* NbB on a Si(111) substrate: r2SCAN with HSE06 band edges (remark: this method failed its lab check) Schottky barrier Φ_n 0.39 eV, Schottky barrier Φ_p 0.73 eV
* the interface of Ti5Si3(0001) on Si0.5Ge0.5(111): r2SCAN (remark: an idealized interface; this method failed its lab check) electron injection barrier at the contact 0.47 eV, p-type Schottky barrier height 0.13 eV
* ZrOs2 on SiGe(001): r2SCAN with HSE06 band edges (remark: this method failed its lab check) Schottky barrier Φ_n 0.52 eV, Schottky barrier Φ_p 0.51 eV
* Se on the shared Ge/Si sublattice at the interface of NiSi0.5Ge0.5(10-1) with Si0.5Ge0.5(111), areal density 1.88 × 10¹⁴ cm⁻²: r2SCAN (remark: an idealized interface; this method failed its lab check) electron injection barrier at the contact 0.25 eV, p-type Schottky barrier height 0.35 eV